First-principles data

Compound  Space group  System  Functional  Remark  Result
TaNbW₂Mo₈  No. 2  -  r²SCAN  -  density of states within about 0.4 eV of the Fermi energy 0.475 states/eV per atom; highest Γ-point phonon frequency of the simulation cell 279.1 cm-1; mixing energy relative to NbWMo₄ and TaWMo₄ in the C2/m structure 0.079 meV per atom
La3AuGa2  P4/mmm  -  r²SCAN  -  density of states within about 0.4 eV of the Fermi energy 0.766 states/eV per atom
NbWRu6Si4  I4/mmm  -1% uniaxial strain along [001]  HISS  -  density of states within about 0.4 eV of the Fermi energy 0.326 states/eV per atom
Ba₄CaSc₃Sb₄  No. 121  -  r²SCAN  doubtful: the average over energy may be far from the value at the Fermi level itself, and can even change the other way  density of states within about 0.4 eV of the Fermi energy 1.033 states/eV per atom
Nb₅MoCN₅  No. 156  -  HSE06  -  density of states within about 0.4 eV of the Fermi energy 0.192 states/eV per atom
Sc₆As₂PSe₃  No. 12  -  HSE03  -  density of states within about 0.4 eV of the Fermi energy 0.343 states/eV per atom
Sc₆SiGeC₂  No. 225  -  LDA  -  density of states within about 0.4 eV of the Fermi energy 0.450 states/eV per atom; GH 94.22 GPa; Young's modulus (Voigt–Reuss–Hill average) 224.1 GPa; highest Γ-point phonon frequency of the simulation cell 592.6 cm-1; ν (Hill average) 0.189; polycrystalline longitudinal sound velocity 7.850 km/s
MgMo₂O₄  No. 227  at 3 GPa  MS-PBEl  -  density of states within about 0.4 eV of the Fermi energy 0.468 states/eV per atom